Computed values

Calculations on the band of the O-H stretch of weakly hydrogen-bonded OH bonded to Si (2 modes per cell) at the reacting site after the step O-MoCl4* + SiH4 → O-MoHCl3* + SiH3Cl (earlier: MoCl5 binds at O-H and loses Cl as HCl) on α-cristobalite SiO2(101) with 4.9 single silanols per nm² (1.6 nm² cell) with r2SCAN+rVV10 (remark: the product may have lower forms) yield an average length of the stretching bonds of 0.965 Å and a H-bond contact distance between H and Cl of 2.45 Å.